Simulation summary

tetragonal ordered In0.25Ga0.25Al0.5P (#82), Cd_{Al} (site 2 of 2), 1 of 10 replaced by PBEsol+D3(BJ) (remark: doubtful: it includes the strain energy of another functional's geometry) => substitution energy 1.94 eV
La2Co5B4 (Fmmm), Ru substituting for Co (site 1 of 3), 1 in 15 by r2SCAN+rVV10 => substitution energy -0.72 eV
hexagonal ScAuAl (#190), Pd_{Au} (next to 6 Al and 3 Sc), 1 of 12 replaced by DFT-LDA (remark: doubtful: it includes the strain energy of another functional's geometry) => substitution energy -0.51 eV
tetragonal YAgTe2O8 (#82), Nb_{Te} (site 1 of 2), 1 of 8 replaced by DFT (PBEsol) => substitution energy -5.69 eV
GaSiTe4 (I-4), I substituting for Te, 1 in 20 by DFT (PBEsol) => substitution energy -0.53 eV
tetragonal Zr3Sb4 (#139), Nb_{Zr} (14-fold site), 1 of 15 replaced by HSE06 hybrid DFT => substitution energy 1.59 eV
cubic Zr3Sn (#221), In_{Sn}, 1 of 8 replaced by MACE-MPA-0 (machine-learned potential) => substitution energy 0.58 eV
trigonal Zr6FeBi2 (#157), Sb_{Bi}, 1 of 6 replaced by DFT-LDA (remark: doubtful: it includes the strain energy of another functional's geometry) => substitution energy -0.81 eV